First-principles data

crystal & space group & system & theory & result & lab value \\
\hline
SrCaAu$_{2}$Zn$_{2}$ & C2/m, No. 12 & - & PBEsol & length of lattice vector a 7.814 Å; unit cell dimension b 4.504 Å; cell parameter along the c axis 7.709 Å; ρ 7.986 g/cm3; avg. NN distance r$_{NN}$ 2.813 Å; average bond length from Sr to its 14 closest atoms 3.447 Å & - \\
ordered Si$_{0.5}$Ge$_{0.5}$O$_{2}$ & Cc, No. 9 & - & r2SCAN & length of lattice vector a 4.992 Å; unit cell dimension b 8.867 Å; cell parameter along the c axis 8.413 Å; ρ 2.938 g/cm3; angle β between the conventional lattice vectors a and c 90.06 °; shortest Si–neighbor distance in the first coordination shell 1.618 Å & - \\
SnGeSSe$_{3}$ & P3m1, No. 156 & - & r2SCAN+D3(BJ) & length of lattice vector a 3.669 Å; cell parameter along the c axis 12.25 Å; ρ 5.353 g/cm3; avg. NN distance r$_{NN}$ 2.592 Å & - \\
D022 TaNi$_{3}$ & - & - & r2SCAN & length of lattice vector a 3.599 Å; cell parameter along the c axis 7.416 Å; ρ 12.35 g/cm3; avg. NN distance r$_{NN}$ 2.545 Å & a = 3.627, c = 7.455 Å (D022) \\
Cu$_{2}$CdSiSe$_{4}$ & I$\bar{4}$2m, No. 121 & - & HSE06 & length of lattice vector a 5.749 Å; cell parameter along the c axis 11.00 Å; ρ 5.330 g/cm3; avg. NN distance r$_{NN}$ 2.379 Å & - \\
2H-SnS$_{2}$ & - & uniaxially strained by -2% along [1$\bar{1}$00] & r2SCAN+D3(BJ) & length of lattice vector a 3.608 Å; cell parameter along the c axis 5.978 Å; ρ 4.448 g/cm3; avg. NN distance r$_{NN}$ 2.543 Å; shortest S–neighbor distance in the first coordination shell 2.543 Å; largest S–ligand distance in the first coordination shell 2.571 Å & unstrained SnS2 (berndtite C6, P-3m1): a = 3.639, c = 5.868 Å; unstrained SnS2 (berndtite, P-3m1): density = 4.5 g/cm³ (synthetic) \\
TaNbCuAl$_{3}$ & R3m, No. 160 & uniaxially strained by +1% along [1$\bar{1}$00] & r2SCAN & length of lattice vector a 5.151 Å; cell parameter along the c axis 11.87 Å; ρ 7.687 g/cm3; avg. NN distance r$_{NN}$ 2.607 Å; shortest Ta–neighbor distance in the first coordination shell 2.881 Å; largest Ta–ligand distance in the first coordination shell 3.174 Å & - \\
IrPtSn4 & P4/mmm & - & r2SCAN & length of lattice vector a 4.536 Å; cell parameter along the c axis 6.401 Å; ρ 10.87 g/cm3; avg. NN distance r$_{NN}$ 2.766 Å & - \\
Na$_{2}$ScSbS$_{4}$ & P2/m, No. 10 & - & r2SCAN & length of lattice vector a 6.762 Å; unit cell dimension b 3.856 Å; cell parameter along the c axis 6.949 Å; ρ 3.296 g/cm3; avg. NN distance r$_{NN}$ 2.701 Å; angle β between the conventional lattice vectors a and c 108.5 ° & - \\
Mg3Pt2Au & P4/mmm & +1.5% biaxial strain in the (110) plane & r2SCAN & length of lattice vector a 3.027 Å; cell parameter along the c axis 10.71 Å; ρ 11.17 g/cm3; avg. NN distance r$_{NN}$ 2.734 Å; shortest Pt–neighbor distance in the first coordination shell 2.704 Å; largest Pt–ligand distance in the first coordination shell 3.027 Å & - \\
KNaZn2P2 & P-3m1 & - & r2SCAN & length of lattice vector a 4.031 Å; cell parameter along the c axis 9.313 Å; ρ 3.229 g/cm3; avg. NN distance r$_{NN}$ 2.644 Å & - \\
IrGaO4 & Cmmm & - & r2SCAN & length of lattice vector a 6.318 Å; unit cell dimension b 6.421 Å; cell parameter along the c axis 3.070 Å; ρ 8.692 g/cm3; avg. NN distance r$_{NN}$ 1.945 Å; average bond length from Ga to its 6 closest atoms 1.976 Å & - \\